Simulation summary

Within transition-state theory on HSE06-D3(BJ)//r²SCAN+rVV10, the reaction Ru(tmm)(CO)3 → Ru(tmm)(CO)2* + CO (Ru(tmm)(CO)3 = tricarbonyl(trimethylenemethane)ruthenium) at a full inhibitor layer of octylphosphonic acid (bound by OctPO3H2 + OH* → PC8H18O3* + H2O; 0.7 per nm²) on methylated amorphous SiO2 (a model of SiOCH), with 2.8 Si-CH3 and 1.4 OH per nm² (1.45 nm² cell, gas at 10 Pa) (remark: not checked against measurements; a spectator ligand has slipped on or left its metal; from a constrained structure, not a true saddle; one patch of a glass that a learned potential made; the constraint may raise the top; the slab may have a lower form; the true top may be higher; with estimated vibrations) is found to have a log10 of the first-order rate constant for reaction of the adsorbed species, in s⁻¹, at 250 °C of -10.6.